Lu4Rh7Ge6 (Im-3m, No. 229); GGA-PBE; magnetization M: 0.0 μB per atom